First-principles data

Crystal; System; Functional; Remark; Length of the new Si-H bond in the product [Å]
Si(110) with a single hydrogen atom chemisorbed on each first-layer silicon atom; "etch step (*Si)SiF3 + H2O(g) → *SiH + SiF3(OH)(g) (H2O breaking the last Si-Si back bond; once the site has reacted with 2 HF), 1.25 nm² surface cell"; r2SCAN+rVV10; may include the relief of strain in an etched pit; 1.49